Calculated properties

With r2SCAN, we obtain for FePtSi4 [R-3m] a density of states within about 0.2 eV of the Fermi energy of 0.347 states/eV per atom.

With r2SCAN, we obtain for NiAg [P-6m2] (remark: doubtful) a density of states within about 0.2 eV of the Fermi energy of 0.910 states/eV per atom and a degree of spin polarisation around EF of -64.09 %.

Calculations on body-centered cubic niobium with PBEsol yield a density of states within about 0.2 eV of the Fermi energy of 1.490 states/eV per atom, an average vF of 5.711 10⁵ m/s and a melting point of 2648 K. As measured, it has a melting point of 2468 °C (bcc, polycrystal, reactor grade, unalloyed).

With optB88-vdW, we obtain for Zr2TaNbSi4 [P2/m] (+1% biaxial strain in the (100) plane) a density of states within about 0.2 eV of the Fermi energy of 0.597 states/eV per atom.